Simulation summary

An O atom (bonded to 2 In and 1 Ga; 2.54 Å from the defect) at interstitial H (charge +1; as a hydroxyl; nearest metals In at 2.6 Å, In at 2.7 Å, Ga at 3.0 Å, Ga at 3.0 Å and Zn at 3.4 Å) in amorphous form of InGaZnO₄ was studied in LAK on r²SCAN geometries (remark: such values missed their lab check; a learned potential made the glass), where its quadrupole coupling C_Q of ¹⁷O equals 4.00 MHz.